We ran SevenNet-l3i5 (machine-learned potential) on hexagonal LuTlSSe (space group P-6m2) and found that its volume is 27.0 Å³ per atom. When rhombohedral Al<sub>3</sub>B<sub>2</sub>P<sub>3</sub>As<sub>2</sub> (space group R3m) is calculated with HSE, the volume is 17.7 Å³ per atom.